Computed values

Calculations on one impact of a neutral 25 eV Ar atom on α-quartz SiO2(0001) with 9.7 geminal silanols per nm², after adding 2.8 HF per nm² (incident along the normal, aimed at a point 0.1 Å from the highest Si atom, on a line that passes 1.57 Å from H 1.6 Å above the top and 1.78 Å from O 1.6 Å above the top, slab at 0 K) with r2SCAN molecular dynamics (remark: not checked against measurements; one trajectory, not a mean) yield a broken-bond count in the slab among the atoms that remain, after relaxation of 0.00 and a number of new slab bonds among the atoms that stay, after relaxing of 0.00.
With optB88-vdW//rev-vdW-DF2, we obtain for CH$_{3}$ adsorbed on the Ru(10$\bar{1}$5) surface precovered with 5.9 × 10^14 C$_{2}$H$_{5}$/cm² (A = 1.35 nm²) (remark: the same calculation in rev-vdW-DF2 missed its lab check on clean surfaces; the layer rearranges into a higher form than its reference, and a lower one may exist; the layer has a lower arrangement that the search missed; the search may have missed a lower arrangement of the layer) an E$_{ad}$ (negative = bound) of -1.70 eV and a change in E$_{ads}$ with respect to the pristine surface (positive = less strongly bound) of 0.85 eV.
Calculations on the pre-reaction complex of the gas-phase ligand exchange Ta(CH$_{3}$)$_{3}$Cl$_{2}$ + GeH$_{4}$ → TaH(CH$_{3}$)$_{2}$Cl$_{2}$ + GeH$_{3}$CH$_{3}$ (singlet spin state) with ωB97X-D3(BJ) yield a Ta–C distance (bond broken in the reaction) of 2.14 angstrom, a Mayer bond order (MBO) of the Ta–C bond cleaved during the reaction of 1.11, a Ge–H distance (bond broken in the reaction) of 1.54 angstrom, a Mayer bond order (MBO) of the Ge–H bond cleaved during the reaction of 0.93, a Ta-H bond distance (bond that forms during the reaction) of 3.26 angstrom and a Ta-H Mayer bond order (bond formed by the reaction) of 0.04.
With HSE06, we obtain for N on O's site next to Ti on Hf's site in HfO2 in Pca21 (charge 0, spin 1/2, on the O site with 3 Hf at a mean 2.10 Å, about C1 symmetry, nucleus: O with 3 Hf at 2.04 to 2.15 Å, 2.86 Å from the atom with the most spin) (remark: this charge is never the stable one; the electron may be partly the host's own) a principal component of A(¹⁷O) with the smallest absolute value of -3.76 MHz, a ¹⁷O A-tensor eigenvalue of intermediate magnitude of -3.83 MHz, a ¹⁷O principal hyperfine coupling constant (largest in magnitude) of -13.1 MHz and a core contribution to the ¹⁷O Fermi contact term of 2.31 MHz.